{"formula": "interstitial C at the asymmetric 64° grain boundary (8 -9 1 12)/(3 2 -5 -18) in hcp Ru", "case": "site ranked 2 of 106 from the most stable by a learned potential, 0.8 solute atoms per nm²", "xc": "DFT (PBEsol)", "remark": "not checked against measurements", "segregation energy from its most stable site in bulk Ru (negative if bound) [eV]": -1.57}